Simulation summary

amorphous-phase Al2SiO5, reaction Si-O + HCl → Si-Cl + H-O of one molecule with one Si-O bond, representative scissile bond of 1.63 Å, attacked Si center 4-fold coordinated by O, departing O 2-fold by Si with a bond angle of 137° by transition-state theory on r2SCAN+rVV10 (remark: not checked against measurements; a learned potential made the glass; other bonds change too; may be several orders of magnitude too high; the search is unsure in glasses with a metal; includes a lasting rearrangement of the glass; no tunnelling or back reaction) => log10 of the rate per bond in s⁻¹ (in equilibrium with the gas at 1 bar, 25 °C) -26.6
amorphous-phase Y2O3, reaction Y-O + H2 → Y-H + H-O of one molecule with one Y-O bond, one scissile bond of 2.32 Å selected for a low-lying transition state, with 6 O around the target Y and 3 Y around the leaving O, whose other bonds are at 96° and 131° to it by transition-state theory on r2SCAN+rVV10 (remark: not checked against measurements; a learned potential made the glass; other bonds change too; may be several orders of magnitude too high; the search is unsure in glasses with a metal; no tunnelling or back reaction) => log10 of the rate per bond in s⁻¹ (in equilibrium with the gas at 1 bar, 25 °C) 1.5
amorphous-phase Zn2SiO4, reaction Si-O + NH3 → Si-NH2 + H-O of one molecule with one Si-O bond, one site chosen for a low-lying TS, bond length 1.63 Å, attacked Si neighbors: 4 O, leaving O neighbors: 1 Si + 2 Zn, angles to the bond: 112°, 141° by transition-state theory on r2SCAN+rVV10 (remark: not checked against measurements; a learned potential made the glass; other bonds change too; the search is unsure in glasses with a metal; rough, as the saddle's unstable mode wasn't resolved; the attacked bond doesn't fully break; includes a lasting rearrangement of the glass; no tunnelling or back reaction) => log10 of the rate per bond in s⁻¹ (in equilibrium with the gas at 1 bar, 400 °C) 0.0, log10 of the rate per bond in s⁻¹ (in equilibrium with the gas at 1 bar, 900 °C) 2.2
amorphous-phase Na2Si2O5, reaction Si-O + HF → Si-F + H-O of one molecule with one Si-O bond, representative scissile bond of 1.61 Å, attacked Si center 4-fold coordinated by O, departing O 2-fold by Si with a bond angle of 162° by transition-state theory on r2SCAN+rVV10 (remark: not checked against measurements; a learned potential made the glass; other bonds change too; the search is unsure in glasses with a metal; leaves out any barrier to the bond's final parting; a higher saddle may lie on the way; no tunnelling or back reaction) => log10 of the rate per bond in s⁻¹ (in equilibrium with the gas at 1 bar, 400 °C) -1.0, log10 of the rate per bond in s⁻¹ (in equilibrium with the gas at 1 bar, 900 °C) 1.7